First-principles data

Calculations on KLuTe2 (R-3m) with AM05 yield a lowest zone-centre optic mode frequency (negative when imaginary) of 88.56 cm⁻¹.
Calculations on Cd3ZnSe4 (Amm2) (+1.2% shear strain between [010] and [100]) with GGA-PBEsol yield a lowest zone-centre optic mode frequency (negative when imaginary) of 32.80 cm⁻¹.
Calculations on Al4NP2As (Pmm2) (+1% uniaxial strain along [001]) with GGA-PBEsol yield a lowest zone-centre optic mode frequency (negative when imaginary) of 88.13 cm⁻¹.
Calculations on Cu2In2Se3S (C2) (at 4 GPa) with GGA-PBEsol yield a lowest zone-centre optic mode frequency (negative when imaginary) of 50.80 cm⁻¹.